* H-Ge(111) surface with each top Ge atom singly terminated, etch step (*Ge)GeH3 + *Ge-H → *Ge + *Ge + GeH4(g) (GeH4 leaving, with a neighbour's H; once the site has reacted with 2 H2), 1.25 nm² cell: r2SCAN+rVV10 zero-point contribution to the activation barrier -0.08 eV
* β-Si₃N₄(0001) with 6.0 × 10^14 cm⁻² NH₂ and 6.0 × 10^14 cm⁻² NH, etch step (*N)HfF3 + HCl(g) → *NH + HfClF3(g) (HCl breaking the last Hf-N back bond; once the site has reacted with 2 HF; Hf in place of the reacting Si atom; the site also has a dative bond to *NH2), 1.50 nm² cell: r2SCAN+rVV10 ZPE correction to the activation energy from the adsorbed state -0.16 eV, ZPE correction to ETS (referenced to separated reactants) 0.03 eV, zero-point vibrational energy correction to the overall reaction energy, separated reactants to separated products 0.10 eV